## the first transition state in the aqueous cleavage of the Si-O bond of Si(OH)F2-OSi(OH)3 (a cluster model of SiO2) by two HF, 3 further explicit waters, etchant at 1 mol/L, its parts already together, associative path; at this point: Si-F forms
B3LYP-D4/C-PCM results
Si(central)–O(leaving) bond length: 1.605 Å
magnitude of the imaginary vibrational frequency: 201 cm-1
Si···F distance for the bond being formed: 2.234 Å
angle between the incoming and leaving groups at the reaction center: 84 deg

## gas-phase abstraction from Ta(CH<sub>3</sub>)<sub>3</sub>Cl<sub>2</sub> by CF<sub>3</sub> to form Ta(CH<sub>2</sub>)(CH<sub>3</sub>)<sub>2</sub>Cl<sub>2</sub> and CHF<sub>3</sub>
ωB97X-D3(BJ) results
C–H bond distance (reacting bond, first reactant): 1.10 Å
Mayer bond index for the C-H bond that reacts in the first reactant: 0.93
Ta Hirshfeld charge (first reactant): 0.68 e
Hirshfeld atomic charge of the carbon at the reaction centre in the first reactant: -0.27 e

## aqueous cleavage of the Si-C bond of SiF<sub>3</sub>-C<sub>6</sub>H<sub>5</sub> (a cluster model of a low-k film, as made or after a plasma) by HF<sub>2</sub>⁻, 3 further explicit waters, etchant at 1 mol/L, associative path
LC-ωPBE-D3(BJ)/SMD//B3LYP-D4 results
remark: this method missed its lab check
relative Gibbs energy of the pre-reactive complex (25 °C, separated reactants as zero): 28.9 kJ mol⁻¹
free-energy difference at 25 °C (first intermediate, an adduct, minus separated reactants): -8.2 kJ mol⁻¹
Gibbs free energy of TS2 (Si–F bond formation with H transfer) relative to the separated reactants at 25 °C: 20.8 kJ mol⁻¹
ΔG(separated reactants → adduct Int2) at 25 °C: 6.7 kJ mol⁻¹
TS3 ΔG relative to infinitely separated reactants, Si-C cleavage and H transfer, 25 °C: 84.6 kJ mol⁻¹
G(product complex) − G(separated reactants) at 25 °C: -104.9 kJ mol⁻¹

## amorphous mixed oxide of indium, gallium and zinc in the atomic proportions 1:3:6, O atom (bonded to 1 Ga and 2 Zn; 2.96 Å from the defect) at interstitial H (charge -1; as a hydroxyl; nearest metals Zn at 2.6 Å, Zn at 2.6 Å, Zn at 2.6 Å, Ga at 2.6 Å and Zn at 2.8 Å)
HSE06 on r2SCAN geometries results
remark: such values missed their lab check; a learned potential made the glass; it may ionize in a larger cell; metals trap two of the electrons, and in HSE06 such forms are almost never as stable as charge +1; includes a lasting rearrangement of the glass
oxygen-17 quadrupolar coupling C_Q: 4.90 MHz

## hydroxylated hexagonal La<sub>2</sub>O<sub>3</sub>(0001) (10.0 OH/nm²), O atom (bonded to H and C, and to La of the surface; donating an H bond to O) of intact adsorbed hexafluoroacetylacetone (enol), coverage 0.83 per nm²
r2SCAN ΔSCF on r2SCAN+rVV10 geometries results
remark: not checked against measurements; one of several forms of this termination; the surface is metastable, as it has a lower form; a bond of the surface opens; a little less sure, as it converged slowly
O 1s core-level shift (CLS) vs. O bonded to H and C in gas-phase Hhfac: -4.21 eV
final-state (screening) part of the O 1s shift (relative to O bonded to H and C in gaseous Hhfac): -1.19 eV

## amorphous Nb2O5, reaction Nb-O + HF → Nb-F + H-O of one molecule with one Nb-O bond, at one 1.9 Å bond picked as typical, with the attacked Nb bonded to 6 O, and the leaving O to 3 Nb at angles of 106° and 131° to the bond
r2SCAN+rVV10 results
remark: not checked against measurements; a learned potential made the glass; other bonds change too; the search is unsure in glasses with a metal
energy of the pre-reaction complex relative to the gas-phase molecule and the bare glass: -0.50 eV

## Ir at the Σ19 symmetric tilt grain boundary of bcc Mo with boundary plane (116) and tilt axis [1-10], one solute atom per 0.61 nm²
DFT (r2SCAN) results
remark: only its sign was checked against measurements
solute-induced change in the work of separation per solute atom in the Rice-Wang model, lowest-energy site on either fracture surface (negative = embrittling): 0.27 eV
change in work of separation per area, solute in the most favourable surface site on either side of the fracture: 0.07 J/m²

## wurtzite gallium nitride in P6<sub>3</sub>mc, boron–magnesium defect pair (B<sub>Ga</sub>–Mg<sub>Ga</sub>), in its lowest form at each charge
DD-r2SCAN results
remark: not checked against measurements
algebraically smallest eigenvalue of P<sub>ij</sub>, the elastic dipole tensor, in the 0 charge state (positive if the crystal expands): -11.0 eV
P<sub>2</sub> (q = 0), elastic dipole tensor eigenvalue with P<sub>1</sub> ≤ P<sub>2</sub> ≤ P<sub>3</sub> (positive for expansion): -5.1 eV
maximum eigenvalue of the elastic dipole tensor P<sub>ij</sub> for q = 0 (positive = expansive): 2.8 eV

## Cu in Fm-3m, adsorbed atomic P on the (111) surface, unreconstructed, with the A step (close-packed, with a square microfacet), on the vicinal (557) surface with terraces 12.4 Å wide, one P per 7.6 Å of step, with P at the step, bonded to 2 Cu of the step's foot, 2 Cu of the step's edge and 1 Cu of the terrace
r2SCAN+rVV10 on rescaled PBEsol geometries results
remark: not checked against measurements
relative energy ΔE with respect to the most favorable terrace site: -0.95 eV

## otherwise hydrogen-covered silicon (110) face, band of the bend of SiH bonded to Ge and two Si (2 modes per cell) beside the reacting site before the step GeH4(g) → GeH3* + H* (at two bonded surface atoms (bare Ge and bare Ge)), 1.3 nm² cell
DFT (PBEsol) results
remark: not checked against measurements; rough, from few k-points
total in-plane IR intensity per cell (both components added): 510 km/mol

## amorphous In-Ga mixed oxide with a molar In-to-Ga ratio of 1:5, O atom (bonded to 1 In and 2 Ga; 2.80 Å from the defect) at interstitial H (charge -1; as H on metal; nearest metals Ga at 1.6 Å, In at 2.3 Å, Ga at 3.0 Å, In at 3.1 Å and Ga at 3.2 Å)
LAK on r2SCAN geometries results
remark: such values missed their lab check; a learned potential made the glass; usually not the lowest form at this charge
oxygen-17 quadrupolar coupling C_Q: 5.50 MHz

## AlH(CH3)2 adsorbed on Al-terminated θ-CuAl2(001) precovered with 1.1 iPr-amd per nm², 1.83 nm² cell, iPr-amd: N,N'-diisopropylacetamidinate
rev-vdW-DF2 results
remark: this method missed its lab check on clean surfaces
adsorption energy E<sub>ads</sub> (negative = bound): -1.55 eV

## alpha-alumina, lanthanum–zirconium defect pair (La<sub>Al</sub>–Zr<sub>Al</sub>), charge -1, spin 1, about C1 symmetry, nucleus: Zr with 6 O at 2.08 to 2.24 Å, part of the defect and with the most spin
DD-PBE0 on HSE06 geometries results
remark: hardly checked against measurements for such a metal; the orbital term is left out, and may be large; the isotropic part lacks core polarization
Zr-91 spin-dipolar hyperfine constant A<sub>dip</sub> (A∥ = A<sub>iso</sub> + 2A_dip): -12.2 MHz

## amorphous ZnSnO3, reaction Zn-O + H2 → Zn-H + H-O of one molecule with one Zn-O bond, at one 2.07 Å bond picked as typical, with the attacked Zn bonded to 4 O, and the leaving O to 3 Zn and 1 Sn at angles of 80°, 109° and 125° to the bond
rev-vdW-DF2 on r2SCAN+rVV10 geometries results
remark: barely checked against measurements; a learned potential made the glass; other bonds change too; probably about 0.2 eV too low, to judge by coupled cluster on molecules; the search is unsure in glasses with a metal; reducing the cations instead may be far more favourable; the energy may include a settling of the glass; a higher saddle may lie on the way
transition state energy E<sub>TS</sub> (referenced to the free gas and pristine glass): 1.92 eV

## amorphous Ga-Zn mixed oxide with a molar Ga-to-Zn ratio of 2:1, Ga atom (bonded to 4 O at 1.78 to 1.87 Å), defect-free, quenched sample 8
DFT (r2SCAN) results
remark: such values missed their lab check; a learned potential made the glass
⁷¹Ga C_Q: 14.7 MHz
η (EFG): 0.07

## SiH<sub>3</sub> adsorbed on Si-terminated Mo<sub>3</sub>Si(110) precovered with 7.4 Br per nm², 1.35 nm² cell
rev-vdW-DF2 results
remark: the layer rearranges into a higher form than its reference, and a lower one may exist; an adsorbed state may be short-lived
shortest adsorbate-surface Si-Si bond length: 2.31 Å
d<sub>min</sub>(Si–Mo), adsorbate Si to surface Mo: 2.77 Å
d<sub>min</sub>(H–Mo), adsorbate H to surface Mo: 1.86 Å
max. Si-H bond length (adsorbate): 1.61 Å

## gaseous Cr(acac)3, name: tris(acetylacetonato)chromium
G0W0@ωB97X-D3(BJ)//ωB97X-D3(BJ) results
remark: not checked against measurements
electron binding energy of occupied level 13, numbered downward from the highest with degenerate levels taken together: 12.4 eV
electron binding energy of occupied level 14, numbered downward from the highest with degenerate levels taken together: 12.7 eV
electron binding energy of occupied level 15, numbered downward from the highest with degenerate levels taken together: 12.8 eV
electron binding energy of occupied level 16, numbered downward from the highest with degenerate levels taken together: 12.8 eV
electron binding energy of occupied level 17, numbered downward from the highest with degenerate levels taken together: 13.4 eV
electron binding energy of occupied level 18, numbered downward from the highest with degenerate levels taken together: 13.6 eV

## single tin atom on the (100) face of platinum
r2SCAN+rVV10 results
exchange-reaction energy with a surface atom: 0.559 eV

## transition structure for formation of Ti(CH₃)I₃ and Ga(CH₃)₂I via gas-phase ligand exchange of TiI₄ with Ga(CH₃)₃, singlet channel, step 1 out of 2
ωB97X-D3(BJ) results
Ti-I internuclear distance for the bond broken in going from reactants to products: 2.56 Å
Ti-I Mayer bond order (bond broken by the reaction): 1.10
Ga-C internuclear distance for the bond broken in going from reactants to products: 2.01 Å
Ga-C Mayer bond order (bond broken by the reaction): 0.91
Ti–C distance (bond formed in the reaction): 2.97 Å
Mayer bond order (MBO) of the Ti–C bond created during the reaction: 0.16

## reaction SiH<sub>4</sub>(a) + F(a) → SiH<sub>3</sub>(a) + HF(a) on Si-terminated (112) tetragonal MoSi<sub>2</sub> precovered to 9.7 F per nm², 1.24 nm² cell
rev-vdW-DF2 results
remark: not checked against measurements; the surface itself rearranges; may include a further rebuilding of the surface
Δ<sub>r</sub>E for separately adsorbed species: 0.71 eV

## shorted metal-ferroelectric-metal structure of Pca2_1 ZrO<sub>2</sub>(111) with Ru(0001) as top and bottom electrodes, 6 cation planes thick, hcp Ru strained to fit the film, abrupt single-domain model, polarization counted from cubic fluorite, with 1 O added for each outermost cation at its top interface, polarized toward the top interface, planes counted from the interface that the polarization points away from
r2SCAN+rVV10 results
remark: not checked against measurements
out-of-plane polar off-centering of cations relative to anions in cation plane 1: 0.18 Å
out-of-plane polar off-centering of cations relative to anions in cation plane 2: 0.20 Å
out-of-plane polar off-centering of cations relative to anions in cation plane 3: 0.19 Å
out-of-plane polar off-centering of cations relative to anions in cation plane 4: 0.19 Å
out-of-plane polar off-centering of cations relative to anions in cation plane 5: 0.19 Å
out-of-plane polar off-centering of cations relative to anions in cation plane 6: 0.18 Å

## hafnon (hafnium silicate), titanium–vacancy defect pair (Ti<sub>Hf</sub>–Va<sub>O</sub>), charge +1, spin 1/2, about Cs symmetry, nucleus: O with 1 Si at 1.62 Å, 1 Ti at 2.02 Å and 1 Hf at 2.20 Å, 2.02 Å from the atom with the most spin
hybrid DFT (HSE06) results
smallest-magnitude principal value of the ¹⁷O hyperfine tensor: 2.96 MHz
principal component of A(¹⁷O) with the second-largest magnitude: 6.48 MHz
¹⁷O principal hyperfine coupling constant (largest in magnitude): 8.79 MHz
A<sub>iso</sub>^core(¹⁷O): 0.09 MHz

## amorphous mixed oxide of indium, gallium and zinc in the atomic proportions 2:1:3, Ga atom (neighbours O at 1.81, 1.83, 1.88 and 1.98 Å; nearest metal In at 2.99 Å; 2.44 Å from the defect) at interstitial H (charge +1; as a hydroxyl; nearest metals Ga at 2.4 Å, Zn at 2.6 Å, Zn at 2.7 Å, In at 2.7 Å and Ga at 3.0 Å)
DFT (r2SCAN) results
remark: such values missed their lab check; a learned potential made the glass
⁷¹Ga C_Q: 26.3 MHz
η (EFG): 0.50

## W(110)-(2×1)-O (0.5 ML, threefold hollow sites) after adsorption of 3.5 Cl atoms/nm², 1.13 nm² cell
r2SCAN+rVV10 results
remark: this method missed its lab check on level shifts
work function (WF): 5.05 eV
change in surface work function compared with the surface before modification: -0.08 eV